Relaxed structures from a DFT study of InMe3 adsorbed on hydroxylated monoclinic ZrO2(-111), with 2.3 terminal OH, 2.3 bridging OH and 2.3 H2O per nm²

They can include metastable forms and reference structures, such as a clean host or a free molecule. Learned potentials proposed many of the starting structures, and made any amorphous part.

A slab (C3H33InO84Zr36), relaxed in r2SCAN+rVV10 with the first 54 atoms held:
157
Lattice="11.9703 0 0 -4.9808 11.1149 0 0 0 32" pbc="T T F"
H 5.86 0.413 5.001
H 0.212 4.119 5
H 6.529 7.819 5
H 2.756 1.686 5.136
H 9.077 5.382 5.142
H 3.428 9.094 5.138
O 3.111 2.58 5.241
H 2.304 3.185 5.204
O -2.541 6.278 5.242
H 8.622 6.88 5.203
O 3.781 9.988 5.242
H 2.974 10.592 5.203
O 6.649 0.411 5.551
O 0.999 4.117 5.552
O 7.317 7.815 5.551
H 7.423 2.475 5.791
H 1.771 6.178 5.792
H -3.879 9.885 5.791
O 7.936 3.178 6.227
O 2.284 6.881 6.227
O -3.366 10.587 6.227
O 10.723 0.509 6.805
O 5.073 4.215 6.805
O -0.578 7.92 6.805
O 4.259 0.51 6.94
O -1.391 4.214 6.941
O 4.928 7.92 6.941
Zr 9.599 2.321 7.351
Zr 3.822 2.596 7.441
Zr 3.949 6.026 7.35
Zr -1.828 6.301 7.441
Zr -1.702 9.731 7.35
Zr 4.492 10.006 7.441
O 8.315 0.715 7.514
O 2.665 4.42 7.515
O -2.986 8.125 7.513
Zr 6.312 0.16 7.612
O 1.773 2 7.566
Zr 0.662 3.865 7.612
O 8.094 5.705 7.568
Zr 6.982 7.569 7.612
O 2.442 9.41 7.565
Zr 0.514 0.441 7.912
Zr 6.833 4.146 7.912
Zr 1.183 7.851 7.912
O 5.869 2.146 8.228
O 0.219 5.851 8.228
O 6.539 9.556 8.228
O -0.573 2.288 8.497
O 5.747 5.994 8.497
O 0.096 9.698 8.497
O 8.567 3.174 8.825
O 2.917 6.88 8.825
O -2.733 10.584 8.825
O 3.769 2.879 9.488
O -1.888 6.591 9.494
O 4.443 10.29 9.492
O 6.672 0.204 9.874
O 1.014 3.897 9.871
O 7.343 7.605 9.891
O 0.223 0.328 10.047
O 6.54 4.039 10.046
O 0.882 7.744 10.047
Zr 5.53 2.034 10.381
Zr -0.142 5.749 10.397
Zr 6.19 9.452 10.4
O 4.252 0.462 10.666
Zr -0.261 2.335 10.659
O -1.402 4.157 10.68
Zr 6.058 6.05 10.682
O 4.926 7.864 10.685
Zr 0.407 9.757 10.683
O 9.729 1.733 10.819
Zr 8.584 3.546 10.847
O 4.08 5.438 10.816
Zr 2.937 7.26 10.835
O -1.568 9.141 10.839
Zr -2.703 10.964 10.854
Zr 2.802 3.862 11.044
Zr 8.468 0.153 11.07
Zr -2.831 7.553 11.083
O 1.786 1.85 11.441
O 2.462 9.268 11.414
O 8.105 5.549 11.459
O 7.299 2.001 11.617
O 1.657 5.705 11.587
O -3.98 9.411 11.627
O 4.591 3.046 11.959
O -1.087 6.703 11.98
O 5.26 10.435 11.972
O -0.274 2.648 12.695
O 6.055 6.34 12.731
O 0.405 10.09 12.711
O 8.876 3.581 13.017
O 3.271 7.293 12.999
O -2.363 11.033 13.046
O 8.125 0.045 13.197
O 2.445 3.744 13.173
O -3.19 7.427 13.239
Zr 2.163 9.139 13.543
Zr 1.498 1.748 13.586
Zr 7.825 5.421 13.59
Zr 2.013 5.704 13.841
O 5.641 1.463 13.918
Zr 7.649 1.977 13.914
Zr 4.522 3.31 13.934
O 0.006 5.142 13.934
O 0.914 7.553 13.892
O 6.332 8.846 13.927
Zr -3.619 9.419 13.86
O 0.266 0.163 13.98
Zr -1.133 6.988 14.028
Zr 5.19 10.706 14.01
O 6.577 3.86 14.128
Zr -1.284 3.556 14.166
Zr 5.015 7.295 14.204
Zr -0.587 10.977 14.28
O 4.078 5.334 14.488
O 9.713 1.664 14.581
O -1.586 9.059 14.56
O 3.942 9.125 14.62
O 3.249 1.789 14.687
O -2.388 5.37 14.692
O 1.18 10.02 15.198
O 0.405 2.732 15.268
O 6.801 6.467 15.293
H 7.302 7.259 15.611
H 1.735 10.711 15.621
H 0.916 3.454 15.68
O 7.311 1.316 15.898
O 1.683 5.402 15.902
O -4.009 8.992 15.905
O -0.414 6.978 16.227
O 5.876 10.637 16.245
H 0.386 6.367 16.259
H 6.656 10.006 16.273
H 11.241 0.4 16.375
H 8.107 1.284 16.438
H 5.693 3.174 16.395
H 3.469 7.377 16.437
H -0.057 7.868 16.361
O 4.631 0.519 16.526
H 2.47 5.459 16.453
H -3.23 8.957 16.471
H 5.565 0.831 16.573
H 4.105 1.332 16.58
H 3.995 3.754 16.653
C 5.014 3.73 17.05
C 4.317 7.401 17.131
H 4.746 8.404 17.094
In 5.809 5.759 17.264
H 8.454 5.943 17.888
H 4.994 3.201 18.006
H 3.849 7.312 18.119
C 7.561 6.201 18.462
H 7.598 7.265 18.698
H 7.578 5.636 19.395

A slab (C3H33InO84Zr36), relaxed in r2SCAN+rVV10 with the first 54 atoms held:
157
Lattice="11.9703 0 0 -4.9808 11.1149 0 0 0 32" pbc="T T F"
H 5.86 0.413 5.001
H 0.212 4.119 5
H 6.529 7.819 5
H 2.756 1.686 5.136
H 9.077 5.382 5.142
H 3.428 9.094 5.138
O 3.111 2.58 5.241
H 2.304 3.185 5.204
O -2.541 6.278 5.242
H 8.622 6.88 5.203
O 3.781 9.988 5.242
H 2.974 10.592 5.203
O 6.649 0.411 5.551
O 0.999 4.117 5.552
O 7.317 7.815 5.551
H 7.423 2.475 5.791
H 1.771 6.178 5.792
H -3.879 9.885 5.791
O 7.936 3.178 6.227
O 2.284 6.881 6.227
O -3.366 10.587 6.227
O 10.723 0.509 6.805
O 5.073 4.215 6.805
O -0.578 7.92 6.805
O 4.259 0.51 6.94
O -1.391 4.214 6.941
O 4.928 7.92 6.941
Zr 9.599 2.321 7.351
Zr 3.822 2.596 7.441
Zr 3.949 6.026 7.35
Zr -1.828 6.301 7.441
Zr -1.702 9.731 7.35
Zr 4.492 10.006 7.441
O 8.315 0.715 7.514
O 2.665 4.42 7.515
O -2.986 8.125 7.513
Zr 6.312 0.16 7.612
O 1.773 2 7.566
Zr 0.662 3.865 7.612
O 8.094 5.705 7.568
Zr 6.982 7.569 7.612
O 2.442 9.41 7.565
Zr 0.514 0.441 7.912
Zr 6.833 4.146 7.912
Zr 1.183 7.851 7.912
O 5.869 2.146 8.228
O 0.219 5.851 8.228
O 6.539 9.556 8.228
O -0.573 2.288 8.497
O 5.747 5.994 8.497
O 0.096 9.698 8.497
O 8.567 3.174 8.825
O 2.917 6.88 8.825
O -2.733 10.584 8.825
O 3.769 2.879 9.488
O -1.888 6.591 9.494
O 4.443 10.29 9.492
O 6.672 0.204 9.874
O 1.014 3.897 9.871
O 7.343 7.605 9.892
O 0.223 0.328 10.047
O 6.54 4.039 10.046
O 0.882 7.744 10.047
Zr 5.53 2.034 10.381
Zr -0.142 5.749 10.397
Zr 6.19 9.452 10.4
O 4.252 0.462 10.666
Zr -0.261 2.335 10.659
O -1.402 4.157 10.68
Zr 6.058 6.05 10.683
O 4.926 7.864 10.685
Zr 0.407 9.757 10.683
O 9.729 1.733 10.819
Zr 8.584 3.546 10.847
O 4.08 5.438 10.816
Zr 2.937 7.26 10.835
O -1.568 9.141 10.839
Zr -2.703 10.963 10.854
Zr 2.802 3.862 11.044
Zr 8.468 0.153 11.07
Zr -2.831 7.553 11.083
O 1.786 1.85 11.441
O 2.462 9.268 11.414
O 8.105 5.549 11.459
O 7.298 2.001 11.616
O 1.657 5.705 11.587
O -3.98 9.411 11.627
O 4.591 3.046 11.959
O -1.087 6.703 11.98
O 5.26 10.435 11.972
O -0.274 2.647 12.695
O 6.055 6.34 12.732
O 0.405 10.09 12.711
O 8.876 3.58 13.017
O 3.271 7.292 12.999
O -2.363 11.033 13.046
O 8.124 0.046 13.197
O 2.445 3.744 13.172
O -3.19 7.427 13.239
Zr 2.163 9.139 13.543
Zr 1.498 1.747 13.586
Zr 7.825 5.421 13.59
Zr 2.012 5.703 13.84
O 5.641 1.462 13.918
Zr 7.649 1.976 13.914
Zr 4.522 3.309 13.934
O 0.006 5.142 13.933
O 0.914 7.552 13.892
O 6.332 8.846 13.928
Zr -3.619 9.418 13.86
O 0.266 0.162 13.981
Zr -1.133 6.988 14.028
Zr 5.189 10.706 14.01
O 6.577 3.86 14.129
Zr -1.284 3.556 14.166
Zr 5.015 7.295 14.206
Zr -0.587 10.977 14.281
O 4.078 5.333 14.487
O 9.712 1.664 14.581
O -1.586 9.059 14.56
O 3.942 9.126 14.619
O 3.249 1.789 14.687
O -2.387 5.37 14.691
O 1.18 10.019 15.198
O 0.405 2.732 15.268
O 6.802 6.467 15.294
H 7.303 7.26 15.611
H 1.735 10.709 15.623
H 0.916 3.455 15.679
O 7.31 1.317 15.898
O 1.682 5.399 15.901
O -4.008 8.992 15.905
O -0.413 6.977 16.227
O 5.875 10.637 16.245
H 0.386 6.365 16.258
H 6.655 10.006 16.274
H 11.241 0.4 16.375
H 8.106 1.286 16.439
H 5.696 3.176 16.398
H 3.458 7.375 16.427
H -0.055 7.867 16.36
O 4.633 0.521 16.526
H 2.469 5.456 16.452
H -3.229 8.956 16.47
H 5.567 0.835 16.571
H 4.106 1.333 16.581
H 3.998 3.755 16.659
C 5.018 3.733 17.053
C 4.305 7.4 17.12
H 4.729 8.405 17.09
In 5.807 5.764 17.262
H 8.443 5.905 17.947
H 5.001 3.206 18.01
H 3.837 7.303 18.108
C 7.542 6.23 18.473
H 7.607 7.307 18.635
H 7.514 5.734 19.444

A slab (C3H33InO84Zr36), relaxed in r2SCAN+rVV10 with the first 54 atoms held:
157
Lattice="11.9703 0 0 -4.9808 11.1149 0 0 0 32" pbc="T T F"
H 5.86 0.413 5.001
H 0.212 4.119 5
H 6.529 7.819 5
H 2.756 1.686 5.136
H 9.077 5.382 5.142
H 3.428 9.094 5.138
O 3.111 2.58 5.241
H 2.304 3.185 5.204
O -2.541 6.278 5.242
H 8.622 6.88 5.203
O 3.781 9.988 5.242
H 2.974 10.592 5.203
O 6.649 0.411 5.551
O 0.999 4.117 5.552
O 7.317 7.815 5.551
H 7.423 2.475 5.791
H 1.771 6.178 5.792
H -3.879 9.885 5.791
O 7.936 3.178 6.227
O 2.284 6.881 6.227
O -3.366 10.587 6.227
O 10.723 0.509 6.805
O 5.073 4.215 6.805
O -0.578 7.92 6.805
O 4.259 0.51 6.94
O -1.391 4.214 6.941
O 4.928 7.92 6.941
Zr 9.599 2.321 7.351
Zr 3.822 2.596 7.441
Zr 3.949 6.026 7.35
Zr -1.828 6.301 7.441
Zr -1.702 9.731 7.35
Zr 4.492 10.006 7.441
O 8.315 0.715 7.514
O 2.665 4.42 7.515
O -2.986 8.125 7.513
Zr 6.312 0.16 7.612
O 1.773 2 7.566
Zr 0.662 3.865 7.612
O 8.094 5.705 7.568
Zr 6.982 7.569 7.612
O 2.442 9.41 7.565
Zr 0.514 0.441 7.912
Zr 6.833 4.146 7.912
Zr 1.183 7.851 7.912
O 5.869 2.146 8.228
O 0.219 5.851 8.228
O 6.539 9.556 8.228
O -0.573 2.288 8.497
O 5.747 5.994 8.497
O 0.096 9.698 8.497
O 8.567 3.174 8.825
O 2.917 6.88 8.825
O -2.733 10.584 8.825
O 3.78 2.916 9.495
O -1.867 6.63 9.489
O 4.453 10.329 9.485
O 6.678 0.219 9.882
O 1.034 3.909 9.881
O 7.352 7.613 9.876
O 0.221 0.341 10.05
O 6.542 4.043 10.051
O 0.884 7.747 10.052
Zr 5.508 2.049 10.399
Zr -0.128 5.752 10.396
Zr 6.196 9.453 10.393
O 4.238 0.453 10.601
O -1.409 4.159 10.577
O 4.912 7.869 10.599
Zr -0.258 2.356 10.659
Zr 6.06 6.061 10.665
Zr 0.411 9.77 10.68
Zr 8.598 3.582 10.834
Zr 2.938 7.275 10.835
O 9.746 1.744 10.885
O 4.098 5.44 10.877
O -1.544 9.14 10.904
Zr -2.708 10.972 10.85
Zr 8.475 0.147 11.062
Zr 2.825 3.856 11.091
Zr -2.83 7.555 11.078
O 1.781 1.869 11.438
O 8.102 5.582 11.434
O 2.457 9.287 11.413
O 7.316 2.016 11.629
O 1.669 5.708 11.607
O -3.983 9.414 11.602
O 4.545 2.925 12.005
O -1.135 6.588 11.996
O 5.215 10.36 11.977
O -0.215 2.84 12.687
O 6.106 6.514 12.683
O 0.469 10.257 12.704
O 8.955 3.663 12.98
O 3.311 7.364 12.972
O -2.347 11.06 13.01
O 8.122 0.066 13.222
O -3.177 7.483 13.248
O 2.463 3.786 13.252
Zr 1.521 1.78 13.564
Zr 7.838 5.492 13.575
O 0.862 7.621 13.6
Zr 2.192 9.168 13.554
O 0.229 0.221 13.755
Zr 7.694 2.073 13.774
O 6.552 3.927 13.758
Zr 2.047 5.8 13.834
Zr -3.609 9.477 13.854
Zr -1.109 7.046 14.028
Zr 5.196 10.739 14.011
Zr 4.539 3.348 14.059
O 6.37 8.911 14.06
O 5.771 1.487 14.208
Zr -1.261 3.62 14.185
O 0.105 5.199 14.224
Zr 5.054 7.326 14.176
Zr -0.583 11.021 14.234
O 9.674 1.704 14.513
O 4.099 5.386 14.48
O -1.558 9.111 14.496
O 3.271 1.738 14.659
O -2.372 5.422 14.68
O 3.948 9.146 14.678
O 1.073 9.923 15.24
O 0.313 2.557 15.288
O 6.703 6.387 15.28
O 2.089 6.62 15.77
H 7.234 7.015 15.789
O 7.607 2.739 15.945
O -3.848 9.532 15.93
H 0.814 3.043 15.957
H 1.558 10.253 15.999
H 11.278 0.756 16.148
H 6.65 3.019 16.191
O 5.185 3.479 16.212
H 0.633 6.992 16.157
O -0.329 7.327 16.154
H -0.23 8.292 16.175
H 6.794 10.389 16.25
O 5.963 10.958 16.175
H 5.292 4.433 16.331
H 2.665 6.21 16.42
H 5.012 0.662 16.468
H -3.054 9.514 16.471
H 3.246 0.294 16.691
H 8.05 2.307 16.679
H 2.166 4.028 16.754
C 4.196 0.515 17.184
C 2.195 3.613 17.768
H 1.359 2.924 17.905
H -0.512 10.829 17.871
In 4.102 2.57 17.99
H 2.06 4.443 18.463
H 6.499 2.529 19.354
C 5.571 3.083 19.51
H 5.799 4.149 19.481
H 5.208 2.845 20.511

A slab (C3H33InO84Zr36), relaxed in r2SCAN+rVV10 with the first 54 atoms held:
157
Lattice="11.9703 0 0 -4.9808 11.1149 0 0 0 32" pbc="T T F"
H 5.86 0.413 5.001
H 0.212 4.119 5
H 6.529 7.819 5
H 2.756 1.686 5.136
H 9.077 5.382 5.142
H 3.428 9.094 5.138
O 3.111 2.58 5.241
H 2.304 3.185 5.204
O -2.541 6.278 5.242
H 8.622 6.88 5.203
O 3.781 9.988 5.242
H 2.974 10.592 5.203
O 6.649 0.411 5.551
O 0.999 4.117 5.552
O 7.317 7.815 5.551
H 7.423 2.475 5.791
H 1.771 6.178 5.792
H -3.879 9.885 5.791
O 7.936 3.178 6.227
O 2.284 6.881 6.227
O -3.366 10.587 6.227
O 10.723 0.509 6.805
O 5.073 4.215 6.805
O -0.578 7.92 6.805
O 4.259 0.51 6.94
O -1.391 4.214 6.941
O 4.928 7.92 6.941
Zr 9.599 2.321 7.351
Zr 3.822 2.596 7.441
Zr 3.949 6.026 7.35
Zr -1.828 6.301 7.441
Zr -1.702 9.731 7.35
Zr 4.492 10.006 7.441
O 8.315 0.715 7.514
O 2.665 4.42 7.515
O -2.986 8.125 7.513
Zr 6.312 0.16 7.612
O 1.773 2 7.566
Zr 0.662 3.865 7.612
O 8.094 5.705 7.568
Zr 6.982 7.569 7.612
O 2.442 9.41 7.565
Zr 0.514 0.441 7.912
Zr 6.833 4.146 7.912
Zr 1.183 7.851 7.912
O 5.869 2.146 8.228
O 0.219 5.851 8.228
O 6.539 9.556 8.228
O -0.573 2.288 8.497
O 5.747 5.994 8.497
O 0.096 9.698 8.497
O 8.567 3.174 8.825
O 2.917 6.88 8.825
O -2.733 10.584 8.825
O 3.78 2.915 9.495
O -1.867 6.629 9.489
O 4.453 10.328 9.485
O 6.678 0.219 9.882
O 1.034 3.909 9.881
O 7.352 7.613 9.876
O 0.221 0.34 10.05
O 6.541 4.042 10.051
O 0.884 7.747 10.052
Zr 5.508 2.049 10.399
Zr -0.128 5.752 10.396
Zr 6.196 9.453 10.393
O 4.238 0.453 10.601
O -1.409 4.159 10.578
O 4.912 7.869 10.6
Zr -0.258 2.356 10.659
Zr 6.06 6.061 10.665
Zr 0.411 9.77 10.68
Zr 8.598 3.582 10.834
Zr 2.938 7.274 10.835
O 9.745 1.744 10.884
O 4.098 5.44 10.877
O -1.545 9.14 10.903
Zr -2.708 10.972 10.85
Zr 8.475 0.147 11.063
Zr 2.824 3.856 11.091
Zr -2.83 7.554 11.078
O 1.781 1.869 11.439
O 8.102 5.581 11.435
O 2.456 9.287 11.413
O 7.316 2.016 11.629
O 1.668 5.708 11.607
O -3.984 9.414 11.602
O 4.545 2.925 12.005
O -1.135 6.589 11.996
O 5.216 10.361 11.977
O -0.215 2.839 12.687
O 6.105 6.512 12.684
O 0.469 10.256 12.704
O 8.955 3.663 12.98
O 3.31 7.363 12.973
O -2.347 11.059 13.01
O 8.122 0.065 13.222
O -3.177 7.482 13.247
O 2.463 3.785 13.253
Zr 1.52 1.78 13.564
Zr 7.838 5.492 13.575
O 0.862 7.62 13.601
Zr 2.191 9.168 13.554
O 0.23 0.221 13.758
Zr 7.694 2.072 13.774
O 6.552 3.926 13.76
Zr 2.047 5.8 13.834
Zr -3.61 9.476 13.854
Zr -1.109 7.046 14.028
Zr 5.195 10.739 14.011
Zr 4.538 3.347 14.06
O 6.369 8.91 14.056
O 5.771 1.486 14.207
Zr -1.261 3.619 14.186
O 0.104 5.199 14.223
Zr 5.053 7.325 14.175
Zr -0.583 11.02 14.234
O 9.673 1.703 14.514
O 4.099 5.385 14.48
O -1.559 9.11 14.496
O 3.27 1.737 14.66
O -2.372 5.421 14.68
O 3.948 9.145 14.678
O 1.072 9.922 15.24
O 0.313 2.557 15.288
O 6.704 6.388 15.28
O 2.087 6.616 15.771
H 7.234 7.019 15.787
O 7.606 2.736 15.945
O -3.852 9.52 15.93
H 0.814 3.043 15.958
H 1.559 10.255 15.998
H 11.28 0.752 16.149
H 6.649 3.016 16.192
O 5.183 3.476 16.213
H 0.633 6.991 16.158
O -0.329 7.328 16.154
H -0.228 8.292 16.175
H 6.792 10.383 16.25
O 5.963 10.955 16.176
H 5.291 4.43 16.334
H 2.664 6.207 16.421
H 5.006 0.653 16.47
H -3.058 9.506 16.471
H 3.239 0.29 16.686
H 8.051 2.306 16.679
H 2.158 4.031 16.762
C 4.187 0.51 17.182
C 2.191 3.612 17.774
H 1.355 2.921 17.91
H -0.526 10.823 17.871
In 4.097 2.565 17.99
H 2.058 4.438 18.473
H 6.492 2.509 19.358
C 5.568 3.071 19.51
H 5.806 4.136 19.476
H 5.2 2.842 20.511

A slab (C3H33InO84Zr36), relaxed in r2SCAN+rVV10 with the first 54 atoms held:
157
Lattice="11.9703 0 0 -4.9808 11.1149 0 0 0 32" pbc="T T F"
H 5.86 0.413 5.001
H 0.212 4.119 5
H 6.529 7.819 5
H 2.756 1.686 5.136
H 9.077 5.382 5.142
H 3.428 9.094 5.138
O 3.111 2.58 5.241
H 2.304 3.185 5.204
O -2.541 6.278 5.242
H 8.622 6.88 5.203
O 3.781 9.988 5.242
H 2.974 10.592 5.203
O 6.649 0.411 5.551
O 0.999 4.117 5.552
O 7.317 7.815 5.551
H 7.423 2.475 5.791
H 1.771 6.178 5.792
H -3.879 9.885 5.791
O 7.936 3.178 6.227
O 2.284 6.881 6.227
O -3.366 10.587 6.227
O 10.723 0.509 6.805
O 5.073 4.215 6.805
O -0.578 7.92 6.805
O 4.259 0.51 6.94
O -1.391 4.214 6.941
O 4.928 7.92 6.941
Zr 9.599 2.321 7.351
Zr 3.822 2.596 7.441
Zr 3.949 6.026 7.35
Zr -1.828 6.301 7.441
Zr -1.702 9.731 7.35
Zr 4.492 10.006 7.441
O 8.315 0.715 7.514
O 2.665 4.42 7.515
O -2.986 8.125 7.513
Zr 6.312 0.16 7.612
O 1.773 2 7.566
Zr 0.662 3.865 7.612
O 8.094 5.705 7.568
Zr 6.982 7.569 7.612
O 2.442 9.41 7.565
Zr 0.514 0.441 7.912
Zr 6.833 4.146 7.912
Zr 1.183 7.851 7.912
O 5.869 2.146 8.228
O 0.219 5.851 8.228
O 6.539 9.556 8.228
O -0.573 2.288 8.497
O 5.747 5.994 8.497
O 0.096 9.698 8.497
O 8.567 3.174 8.825
O 2.917 6.88 8.825
O -2.733 10.584 8.825
O 3.766 2.886 9.494
O -1.881 6.593 9.49
O 4.437 10.286 9.49
O 6.675 0.189 9.878
O 1.023 3.901 9.879
O 7.335 7.606 9.885
O 0.224 0.337 10.046
O 6.539 4.043 10.05
O 0.892 7.737 10.047
Zr 5.517 2.04 10.394
Zr -0.132 5.748 10.4
Zr 6.187 9.448 10.398
O 4.253 0.455 10.668
Zr -0.259 2.344 10.657
O -1.401 4.163 10.662
Zr 6.055 6.055 10.704
O 4.921 7.862 10.698
Zr 0.415 9.742 10.651
O 9.732 1.737 10.825
Zr 8.585 3.563 10.835
O 4.081 5.431 10.823
O -1.568 9.147 10.822
Zr -2.712 10.966 10.841
Zr 2.944 7.24 10.859
Zr 8.474 0.15 11.063
Zr 2.816 3.853 11.078
Zr -2.832 7.562 11.068
O 8.099 5.571 11.447
O 1.792 1.862 11.454
O 2.469 9.24 11.456
O 7.309 2.007 11.599
O 1.663 5.698 11.618
O -3.993 9.41 11.606
O 4.578 3.014 11.976
O -1.081 6.716 11.971
O 5.251 10.431 11.967
O -0.254 2.689 12.687
O 0.409 10.06 12.676
O 6.017 6.332 12.757
O 8.896 3.602 12.987
O -2.394 11.011 12.995
O 3.288 7.25 13.082
O 8.11 0.053 13.194
O 2.492 3.754 13.249
O -3.185 7.455 13.22
Zr 1.495 1.746 13.586
Zr 7.805 5.449 13.578
Zr 2.162 9.142 13.578
Zr 7.669 2.011 13.837
O 0.247 0.192 13.911
O 5.661 1.424 13.871
O 0.014 5.165 13.913
Zr 2.015 5.707 13.91
O 0.915 7.579 13.938
Zr -3.635 9.427 13.863
Zr 4.541 3.257 14.013
O 6.579 3.85 14.044
Zr -1.143 7.001 14.016
O 6.32 8.886 13.968
Zr 5.175 10.738 14.002
Zr -1.284 3.586 14.149
Zr -0.607 10.96 14.135
Zr 5.051 7.329 14.317
O 9.697 1.689 14.546
O -1.588 9.078 14.54
O 3.919 9.173 14.628
O 3.255 1.661 14.704
O 4.127 5.273 14.729
O -2.379 5.386 14.666
O 6.856 6.473 15.197
O 0.387 2.729 15.269
O 1.067 10.13 15.256
H 0.881 3.444 15.708
H 1.594 10.847 15.659
H 7.34 7.09 15.767
O 7.279 1.596 15.901
O 1.583 5.486 15.928
O -3.961 9.249 15.931
H 6.062 2.374 16.226
O 5.159 2.899 16.229
O -0.489 7.015 16.228
O 5.892 10.794 16.216
H 11.2 0.587 16.297
H 0.316 6.399 16.265
H -0.125 7.904 16.339
H 6.714 10.214 16.265
H 8.033 1.656 16.495
H -3.17 9.241 16.476
H 2.291 5.442 16.584
H 5.258 8.421 16.568
H 4.491 2.349 16.654
H 3.57 7.983 16.827
H 7.527 4.436 16.946
C 4.595 7.617 16.909
In 4.956 5.358 17.008
H 2.74 3.701 17.663
C 6.951 4.911 17.741
H 7.481 5.814 18.049
H 4.818 7.594 17.985
C 3.301 4.483 18.182
H 6.895 4.229 18.593
H 2.582 5.192 18.597
H 3.812 4.013 19.027

A slab (H24O84Zr36), relaxed in r2SCAN+rVV10 with the first 54 atoms held:
144
Lattice="11.9703 0 0 -4.9808 11.1149 0 0 0 28" pbc="T T F"
H 5.86 0.413 5.001
H 0.212 4.119 5
H 6.529 7.819 5
H 2.756 1.686 5.136
H 9.077 5.382 5.142
H 3.428 9.094 5.138
O 3.111 2.58 5.241
H 2.304 3.185 5.204
O -2.541 6.278 5.242
H 8.622 6.88 5.203
O 3.781 9.988 5.242
H 2.974 10.592 5.203
O 6.649 0.411 5.551
O 0.999 4.117 5.552
O 7.317 7.815 5.551
H 7.423 2.475 5.791
H 1.771 6.178 5.792
H -3.879 9.885 5.791
O 7.936 3.178 6.227
O 2.284 6.881 6.227
O -3.366 10.587 6.227
O 10.723 0.509 6.805
O 5.073 4.215 6.805
O -0.578 7.92 6.805
O 4.259 0.51 6.94
O -1.391 4.214 6.941
O 4.928 7.92 6.941
Zr 3.949 6.026 7.35
Zr -1.702 9.731 7.35
Zr 9.599 2.321 7.351
Zr 3.822 2.596 7.441
Zr -1.828 6.301 7.441
Zr 4.492 10.006 7.441
O 8.315 0.715 7.514
O 2.665 4.42 7.515
O -2.986 8.125 7.513
Zr 6.312 0.16 7.612
O 1.773 2 7.566
Zr 0.662 3.865 7.612
O 8.094 5.705 7.568
Zr 6.982 7.569 7.612
O 2.442 9.41 7.565
Zr 0.514 0.441 7.912
Zr 6.833 4.146 7.912
Zr 1.183 7.851 7.912
O 5.869 2.146 8.228
O 0.219 5.851 8.228
O 6.539 9.556 8.228
O -0.573 2.288 8.497
O 5.747 5.994 8.497
O 0.096 9.698 8.497
O 8.567 3.174 8.825
O 2.917 6.88 8.825
O -2.733 10.584 8.825
O 3.768 2.871 9.484
O -1.889 6.594 9.494
O 4.443 10.295 9.495
O 6.674 0.201 9.876
O 1.009 3.897 9.867
O 7.345 7.606 9.89
O 0.222 0.33 10.047
O 6.543 4.035 10.045
O 0.883 7.746 10.046
Zr 5.533 2.028 10.377
Zr -0.145 5.75 10.397
Zr 6.189 9.454 10.403
O 4.255 0.462 10.675
Zr -0.264 2.335 10.661
O -1.405 4.157 10.681
Zr 6.064 6.045 10.663
O 4.93 7.863 10.685
Zr 0.409 9.754 10.688
O 9.729 1.734 10.831
O 4.079 5.437 10.802
Zr 2.938 7.259 10.836
O -1.567 9.145 10.847
Zr 8.583 3.55 10.856
Zr -2.703 10.966 10.854
Zr 2.797 3.868 11.031
Zr 8.47 0.148 11.081
Zr -2.833 7.553 11.088
O 1.784 1.853 11.444
O 2.467 9.266 11.422
O 8.104 5.551 11.469
O 7.299 1.994 11.623
O 1.652 5.707 11.58
O -3.977 9.419 11.623
O 4.591 3.056 11.94
O -1.089 6.704 11.98
O 5.251 10.427 11.979
O -0.27 2.663 12.697
O 6.044 6.316 12.707
O 0.416 10.081 12.718
O 8.863 3.583 13.03
O 3.272 7.278 12.99
O -2.357 11.052 13.06
O 8.127 0.027 13.225
O 2.451 3.758 13.159
O -3.194 7.437 13.242
Zr 1.497 1.762 13.591
Zr 7.809 5.434 13.625
Zr 2.181 9.123 13.556
Zr 2.009 5.708 13.848
O 5.631 1.462 13.891
Zr 7.642 1.979 13.92
Zr 4.524 3.323 13.902
O 0.002 5.145 13.94
O 0.914 7.552 13.887
O 6.339 8.864 13.917
Zr -3.617 9.434 13.867
O 0.254 0.182 13.954
Zr -1.137 6.991 14.028
Zr 5.187 10.694 14.027
O 6.56 3.853 14.134
Zr -1.293 3.559 14.166
Zr 5.057 7.27 14.17
Zr -0.576 10.971 14.274
O 4.059 5.337 14.546
O 9.7 1.667 14.588
O -1.58 9.062 14.554
O 3.254 1.831 14.711
O -2.39 5.379 14.696
O 3.952 9.071 14.672
O 1.175 9.997 15.208
O 0.398 2.737 15.272
O 6.746 6.48 15.26
H 0.903 3.462 15.685
H 7.253 7.205 15.672
H 1.719 10.675 15.657
O 7.259 1.356 15.91
O 1.669 5.426 15.911
O -3.986 9.139 15.92
O -0.413 7.014 16.225
O 5.873 10.679 16.244
H 0.384 6.401 16.266
H -0.049 7.906 16.325
H 6.681 10.077 16.279
H 11.202 0.458 16.361
H 2.468 5.443 16.445
O 4.675 0.582 16.503
H 5.602 0.944 16.494
H 8.03 1.347 16.485
H 4.086 1.351 16.468
H -3.203 9.117 16.479
